Formula, Symmetry, System, Functional, E_surf [J/m2]
TiZnAl2, P4/mmm, (100) surface, r²SCAN, 1.83
(10-12) ScAuGe surface, P6_3mc, -, r²SCAN, 1.26